Computed values

1. amorphous InGaZnO4, O atom (bonded to 1 In and 2 Ga; 2.81 Å from the defect) at an O vacancy holding one H (charge -1; as H on metal; the missing O was bonded to 1 In, 1 Ga and 1 Zn; nearest metals In at 1.5 Å, Ga at 1.6 Å, Ga at 2.6 Å, Ga at 3.5 Å and Ga at 3.6 Å): DFT-r2SCAN (remark: such values missed their lab check; a learned potential made the glass; the structure isn't a minimum in HSE06; metals trap two of the electrons, and in HSE06 such forms are almost never as stable as charge +1) ¹⁷O quadrupolar coupling constant C_Q 3.35 MHz, asymmetry parameter η of the electric field gradient tensor 0.88